- MgO, substitutional Sn on the Mg site, charge +1, spin 1/2, about Oh symmetry, nucleus: Mg with 6 O at 2.09 to 2.11 Å, 5.96 Å from the atom with the most spin, mean of 12 alike: DD-PBE0 on HSE06 geometries (remark: this charge is never the stable one; the isotropic part lacks core polarization) isotropic part of the ²⁵Mg hyperfine tensor -0.48 MHz, b(²⁵Mg) = (A∥ − a)/2 -0.02 MHz